DFT results

LuHOSe (P21/m); r2SCAN+D3(BJ); ΔEf: -2.15 eV per atom
francium copper titanium telluride (Fr2Cu2TiTe4) (No. 21); DFT-PBEsol; ΔEf: -0.67 eV per atom